First-principles data

monoclinic ZrO2 in P21/c, vanadium (V, which isn't a vacancy) on Zr's site | r2SCAN with HSE06 band edges (remark: this method missed its lab check) | highest stable charge state 1 e | lowest stable defect charge state -2 e